First-principles data

Ag at the Σ3 (112)[1-10] symmetric tilt grain boundary in fcc Rh, 1.41 solute atoms per nm²
functional: RPBE
remark: the same calculation in r2SCAN missed its lab check
segregation energy from its most stable site in bulk Rh (negative if bound) (most stable site): -0.36 eV